Computed values

- Np₂Rb₂S₅ (space group Cmce, orthorhombic): r²SCAN+rVV10 magnetic moment per atom 0.67 μ_B/atom
- In₅PdS₈ (space group F4̄3m, cubic): DFT-r2SCAN magnetic moment per atom 0.07 μ_B/atom